Simulation summary

optB88-vdW//rev-vdW-DF2 run on the reaction Ti(CH3)(Cp)* → Ti(Cp)* + CH3* on Si/Ti-terminated Ti5Si3(0001) (remark: this method puts whole depositions too far uphill; the program warned about an electronic state) finished: surface reaction energy ΔE, each adsorbate in its own cell = -0.84 eV
PBEsol ΔSCF on r2SCAN+rVV10 geometries run on hydroxylated hexagonal La2O3(0001), with 10.0 OH per nm², N atom (in C4H13HfN2O; bonded to 2 C and Hf; accepting an H bond from O; one of 2 alike) of the adsorbed product of the step O-Hf(NMe2)3* + H2O → O-Hf(NMe2)2(OH)* + HNMe2 (earlier: Hf(NMe2)4 binds at O-H and loses NMe2 as HNMe2), coverage 0.83 per nm² (remark: its lab check passed, but had no case like this; one of several forms of this termination; the surface is metastable, as it has a lower form; the product may have lower forms; a little less sure, as it converged slowly) finished: binding energy E_b of the nitrogen 1s level with respect to the vacuum level of the surface without adsorbates (calibrated to one measured line) = 401.07 eV
r2SCAN molecular dynamics run on α-quartz SiO2(0001) with 9.7 geminal silanols per nm², then modified (OH replaced by Cl: 6.3 per nm²), recoil ejection of SiCl2 from the surface, kick along the outward normal to the group SiCl2 as a whole, which has 2 Si-O bonds to the surface and whose Si lies 3.86 Å below the highest atom, 1.44 nm² cell at 0 K, one trajectory after a recoil of 27.9 eV finished: potential energy change at 7.34 fs = 2.41 eV, potential energy change at 14.81 fs = 5.35 eV, potential energy change at 22.57 fs = 7.90 eV, potential energy change at 32.3 fs = 10.70 eV, potential energy change at 44.27 fs = 13.29 eV, potential energy change at 54.77 fs = 14.46 eV
HSE run on interstitial H near the interface of SiO2 on GaN(1-100), 0.1 Å into the amorphous SiO2 from interface 1, bonded to 1 O at charge +1, bonded to 1 Si at charge -1 (remark: one site in one model; the H stays a proton, with its electrons on the stack's own atoms) finished: total spin magnetisation in charge state 0 = 1 Bohr magnetons, length of the shortest bond formed by the H atom, with N, charge state 0 = 1.043 Å, IAO atomic charge of H for the defect in charge state 0 = 0.24 e, maximum Hirshfeld spin moment on a single atom (Si), charge state 0 = 0.51 Bohr magnetons